Pd2CrO6 (P-1), at 600 K | r²SCAN+rVV10 | cubic force at classical thermal amplitudes (% of harmonic) 21 | 4ph percentage of the scattering rate of heat-carrying modes 15 | percentage contribution of tunneling to thermal conductivity 5
lead zirconate titanate 50/50 (Pb₂ZrTiO₆) (Cm) | DFT-r2SCAN | maximum Pockels coefficient r_max 30.2 pm/V | (n³r)_max 404 pm/V | maximum electro-optic figure of merit n³r/ε (ε along the field) 7.33 pm/V
GeSb₂Se₄ (R3m) | r²SCAN+rVV10 | percentage change in lattice constant a for a volume change of 1% 0.13 | Δc/c (%) per 1% ΔV/V 0.73
NbOBr3 (P-421m), at 300 K | r²SCAN+rVV10 | median vg (heat carriers, highest-κ direction) 4.4 km s⁻¹ | median phonon lifetime (heat-carrying modes, κ_max direction) 1.5 ps